DFT results

compound & symmetry & theory & formation energy [eV atom⁻¹] \\
\hline
lanthanum chromate(V) (LaCrO4) & I41/a & r2SCAN & -2.8 \\
Ni5Fe2Nb & I4/mmm & PBEsol & -0.1 \\
Zn2CdO3 & P3m1 & r2SCAN & -1.4 \\
AgYTe2 & C2/m & PBEsol & -0.9 \\